DFT results

When V2NiPd3 (Pmm2) is calculated with r2SCAN meta-GGA, the slope of ln(magnetic moment) vs. ln(volume) is 3.30 and the K is 181 GPa.
When CaLaP (I4/mmm) is calculated with r2SCAN+rVV10, the slope of ln(magnetic moment) vs. ln(volume) is -4.42 and the K is 58.3 GPa.